First-principles data

[r2SCAN+D3(BJ)] ordered TaSe0.25S2.75 (space group Pm, no. 6): mixing energy relative to TaSe3 and TaS3 in the P21/m structure = -11.25 meV per atom